DFT results

Within r²SCAN, an O atom (bonded to 2 In and 1 Ga; 3.74 Å from the defect) at an O vacancy (charge +2; the missing O was bonded to 2 Ga and 1 Zn; nearest metals Zn at 1.7 Å, Ga at 2.6 Å, Ga at 2.8 Å, Ga at 3.6 Å and Ga at 3.7 Å) in a-InGaZnO4 at a low density of 5.24 g/cm³ (remark: not checked against measurements; a learned potential made the glass; includes a lasting rearrangement of the glass; without the cell's charged background, about 0.2 eV higher per unit of positive charge; with the core hole its sign may differ) is found to have an initial-state O 1s core-level binding energy shift relative to the O average in the defect-free film of 0.26 eV and an initial-state oxygen 1s core-electron binding energy minus that of the same atom without the defect of -0.05 eV.